| Formula | System | Method | Remark | Result |
|---|---|---|---|---|
| bare Ru(0001) slab | Cl atom (in Cl2Si; bonded to Si, and to Ru of the surface) of reacted Si2Cl6 (split into ClSi (on Ru), 3 × Cl (on Ru) and Cl2Si (on Ru)), adsorbate coverage of 0.99 per nm² | PBEsol ΔSCF on r²SCAN+rVV10 geometries | its lab check passed, but had no case like this; other products may be lower | EB(Cl 2p3/2) (EF = 0, calibrated to one experimental line) 199.08 eV |
| Si(100)-(2×1), with one NH2 and one H on each dimer, and every NH2 on the same side of the row | Cl atom (bonded to Al; one of 3 alike) of intact adsorbed AlCl3, coverage 0.85 per nm² | r²SCAN ΔSCF on r²SCAN+rVV10 geometries | its lab check passed, but had no case like this | Cl 2p3/2 binding energy (referenced to the vacuum level of the adsorbate-free surface, calibrated to one measured line) 203.38 eV |
| bare Mo(110) slab | Cl atom (bonded to Mo) of intact adsorbed MoCl5, adsorbate coverage of 0.89 per nm² | r²SCAN ΔSCF on r²SCAN+rVV10 geometries | its lab check passed, but had no case like this; may be in another magnetic state; at best metastable, as a reacted form is lower; a charge-transfer final state, so the main line may lie higher | EB(Cl 2p3/2) (EF = 0, calibrated to one experimental line) 196.96 eV |
| bare, unpassivated (110) GaAs | Cl atom (bonded to Ga of the surface) of the adsorbed product of the step HfCl4 → HfCl3* + Cl*, adsorbate coverage of 0.74 per nm² | PBEsol ΔSCF on r²SCAN+rVV10 geometries | its lab check passed, but had no case like this; the product may have lower forms | Cl 2p3/2 binding energy (referenced to the vacuum level of the adsorbate-free surface, calibrated to one measured line) 202.89 eV |
| bare Pt(111) slab | Cl atom (in ClMoO2; bonded to Mo) of the adsorbed product of the step MoO2Cl2 → MoO2Cl* + Cl*, adsorbate coverage of 0.94 per nm² | RPBE ΔSCF on r²SCAN+rVV10 geometries | its lab check passed, but had no case like this; the program warned about the relaxation's electronic state; the product may have lower forms | EB(Cl 2p3/2) (EF = 0, calibrated to one experimental line) 198.27 eV |
| bare RuAl(110) | Cl atom (bonded to Si) of intact adsorbed SiMeCl3, coverage 1.00 per nm² | r²SCAN ΔSCF on r²SCAN+rVV10 geometries | its lab check passed, but had no case like this; at best metastable, as a reacted form is lower; the hole is probably overscreened in this small cell; a charge-transfer final state, so the main line may lie higher | EB(Cl 2p3/2) (EF = 0, calibrated to one experimental line) 200.81 eV |
| bare NiSi(010), in the setting Pnma, whose b is the shortest axis | Cl atom (in Cl3Ti; bonded to Ti, and to Ni of the surface) of reacted TiCl4 (split into Cl3Ti (on Ni and Si) and Cl (on Si)), coverage 0.89 per nm² | r²SCAN ΔSCF on r²SCAN+rVV10 geometries | its lab check passed, but had no case like this; the thin slab distorts; the surface is metastable, as it has a lower form; other products may be lower | EB(Cl 2p3/2) (EF = 0, calibrated to one experimental line) 198.45 eV |
| chlorinated monoclinic HfO2(-111), with 2.3 terminal Cl and 6.9 bridging Cl per nm² | surface Cl atom (bonded to 3 Hf; 1.0 Å below the surface's top heavy atom; one of 3 alike) | r²SCAN ΔSCF on r²SCAN+rVV10 geometries | its lab check passed, but had no case like this | Cl 2p3/2 BE (vs. E_vac, one-point calibration to experiment) 206.14 eV |